Calculations on GaNi3La2Si4 in #115 with r²SCAN yield an Im ε_inter at ħω = 0.5 eV of 41, an Im ε_inter at ħω = 0.75 eV of 27, an Im ε_inter at ħω = 1 eV of 20, an Im ε_inter at ħω = 1.25 eV of 21, an Im ε_inter at ħω = 1.5 eV of 19 and an Im ε_inter at ħω = 2 eV of 16.
Calculations on ε-Cu3Sb in #59 with r²SCAN yield an Im ε_inter at ħω = 0.5 eV of 54, an Im ε_inter at ħω = 0.75 eV of 51, an Im ε_inter at ħω = 1 eV of 50, an Im ε_inter at ħω = 1.25 eV of 37, an Im ε_inter at ħω = 1.5 eV of 33 and an Im ε_inter at ħω = 2 eV of 30.
Calculations on Ni3N in #182 with r²SCAN yield an Im ε_inter at ħω = 0.5 eV of 59, an Im ε_inter at ħω = 0.75 eV of 40, an Im ε_inter at ħω = 1 eV of 30, an Im ε_inter at ħω = 1.25 eV of 33, an Im ε_inter at ħω = 1.5 eV of 25 and an Im ε_inter at ħω = 2 eV of 21.
Calculations on Rh3Mg in #139 with r²SCAN yield an Im ε_inter at ħω = 3 eV of 19 and an Im ε_inter at ħω = 5 eV of 6.2.
Calculations on SnGa5Sr3Ba2 in #187 with r²SCAN yield an Im ε_inter at ħω = 0.5 eV of 12, an Im ε_inter at ħω = 0.75 eV of 18, an Im ε_inter at ħω = 1 eV of 31, an Im ε_inter at ħω = 1.25 eV of 27, an Im ε_inter at ħω = 1.5 eV of 32 and an Im ε_inter at ħω = 2 eV of 18.
With r2SCAN+rVV10, we obtain for SnHgPo in #129 an Im ε_inter at ħω = 3 eV of 18 and an Im ε_inter at ħω = 5 eV of 5.1.
Calculations on In4AuNiSr2 in #38 with r²SCAN yield an Im ε_inter at ħω = 0.5 eV of 47, an Im ε_inter at ħω = 0.75 eV of 37, an Im ε_inter at ħω = 1 eV of 29, an Im ε_inter at ħω = 1.25 eV of 25, an Im ε_inter at ħω = 1.5 eV of 20 and an Im ε_inter at ħω = 2 eV of 19.
With r²SCAN, we obtain for Nb14TaZr in #65 an Im ε_inter at ħω = 0.5 eV of 92, an Im ε_inter at ħω = 0.75 eV of 28, an Im ε_inter at ħω = 1 eV of 17, an Im ε_inter at ħω = 1.25 eV of 15, an Im ε_inter at ħω = 1.5 eV of 15 and an Im ε_inter at ħω = 2 eV of 15.